When AlN2Ta [P-3m1] is calculated with LDA (remark: doubtful: it includes the strain energy of another functional's geometry), the E_f is -1.56 eV/atom. When Ag7NaO4 [R-3m] is calculated with PBEsol, the E_f is -0.23 eV/atom. When GaInO6Sc2 [R3] (R3 ordering, 12% unlike pairs) is calculated with PW91 (remark: doubtful: it includes the strain energy of another functional's geometry), the E_f is -2.62 eV/atom. When CdCu3S4 [P4mm] is calculated with LDA (remark: doubtful: it includes the strain energy of another functional's geometry), the E_f is -0.07 eV/atom. We ran r²SCAN+rVV10 on CdMgO2 [P4/nmm] and found that its E_f is -1.66 eV/atom. When Li6NbO16Ta [C2] is calculated with SevenNet-l3i5 (machine-learned potential), the E_f is -1.35 eV/atom. We ran PBE on PbS2Ta [P6_3/mmc] and found that its E_f is -0.88 eV/atom. When TaNb5N6 [P-6m2] is calculated with r2SCAN, the E_f is -1.38 eV/atom. We ran PBEsol on C2GeSi3 [P6_3mc] and found that its E_f is 0.18 eV/atom. We ran PBEsol on CsCl-type AlRu and found that its E_f is -0.63 eV/atom. Experimentally, AlRu (Pm-3m) has a formation enthalpy of -120 kJ/mol, or -0.64 eV/atom. We ran PET-OMat-S (machine-learned potential) on SnWSe4 [P2/m] (remark: doubtful: it includes the strain energy of another functional's geometry) and found that its E_f is -0.26 eV/atom. We ran PBEsol on Th2ZnN3 [Immm] and found that its E_f is -1.33 eV/atom.